First-principles data

According to DFT (LDA), a neutral S-on-Mo antisite defect in trigonal NbMoS4 (space group P-3m1, no. 164) (36-atom cell, from the pure elements) (remark: doubtful: it includes the strain energy of another functional's geometry) has an E_f of 5.9 eV.
According to DFT (PBEsol), a neutral Te vacancy in orthorhombic Cd2TeSe (space group C222, no. 21) (under -3.6% of biaxial strain in the (110) plane ({100} on the underlying cubic axes), 32-atom cell, from the pure elements) has an E_f of 2.4 eV.
At the DFT (PBEsol) level, a neutral Se vacancy in monoclinic Pb5S3Se2 (space group C2/m, no. 12) (30-atom cell, from the pure elements) shows an E_f of 2.1 eV.
At the DFT (LDA) level, a neutral Mo vacancy (site 2 of 3) in orthorhombic WMo3S8 (space group Pmm2, no. 25) (24-atom cell, from the pure elements) (remark: doubtful: it includes the strain energy of another functional's geometry) shows an E_f of 7.1 eV.